First-principles data

LAK + Boltzmann transport with a constant relaxation time run on orthorhombic Sr2Pd2Al (Fdd2), crystal structure from r2SCAN, cell edges c, a, b in order of increasing length (remark: the same calculation in r2SCAN missed its lab check on Hall coefficients for a constant mean free path; the mean Hall coefficient's sign depends on the scattering that is assumed) finished: initial slope dρ_H/dB of the ordinary Hall resistivity for B ∥ a at 295 K (negative if electron-like) = -7.07 ×10⁻¹⁰ m³/C, ordinary Hall effect (OHE) coefficient in a weak b-axis magnetic field at 295 K (negative for electrons) = 1.95 ×10⁻¹⁰ m³/C, normal Hall coefficient at 295 K in a weak magnetic field parallel to c (negative for n-type conduction) = -13.4 ×10⁻¹⁰ m³/C, ordinary ⟨RH⟩ (295 K, B → 0, orientation average) = -6.17 ×10⁻¹⁰ m³/C
HSE06 + Boltzmann transport with a constant mean free path run on hexagonal BaSn5 (P6/mmm), structure optimized with r2SCAN (remark: the same calculation in r2SCAN missed its lab check; so anisotropic that a polycrystal's value can lie far from the mean) finished: initial slope dρ_H/dB of the ordinary Hall resistivity for B ∥ a at 295 K (negative if electron-like) = 1.02 ×10⁻¹⁰ m³/C, normal Hall coefficient at 295 K in a weak magnetic field parallel to c (negative for n-type conduction) = -0.074 ×10⁻¹⁰ m³/C, ordinary ⟨RH⟩ (295 K, B → 0, orientation average) = 0.653 ×10⁻¹⁰ m³/C
PBEsol + Boltzmann transport with a constant mean free path run on tetragonal BaPd2P2 (P4/mmm), structure optimized with r2SCAN (remark: the same calculation in r2SCAN missed its lab check; so anisotropic that a polycrystal's value can lie far from the mean) finished: initial slope dρ_H/dB of the ordinary Hall resistivity for B ∥ a at 295 K (negative if electron-like) = 3.15 ×10⁻¹⁰ m³/C, normal Hall coefficient at 295 K in a weak magnetic field parallel to c (negative for n-type conduction) = -1.76 ×10⁻¹⁰ m³/C, ordinary ⟨RH⟩ (295 K, B → 0, orientation average) = 1.51 ×10⁻¹⁰ m³/C
HSE06 + Boltzmann transport with a constant mean free path run on orthorhombic Li2PtH2 (Immm), relaxed using the r2SCAN functional, a the shortest axis and c the longest (remark: the same calculation in r2SCAN missed its lab check; the mean Hall coefficient's sign depends on the scattering that is assumed; so anisotropic that a polycrystal's value can lie far from the mean; numerically unsure, as it hardly conducts in one direction) finished: initial slope dρ_H/dB of the ordinary Hall resistivity for B ∥ a at 295 K (negative if electron-like) = -6.27 ×10⁻¹⁰ m³/C, ordinary Hall effect (OHE) coefficient in a weak b-axis magnetic field at 295 K (negative for electrons) = 2.45 ×10⁻¹⁰ m³/C, normal Hall coefficient at 295 K in a weak magnetic field parallel to c (negative for n-type conduction) = 0.045 ×10⁻¹⁰ m³/C, ordinary ⟨RH⟩ (295 K, B → 0, orientation average) = -1.26 ×10⁻¹⁰ m³/C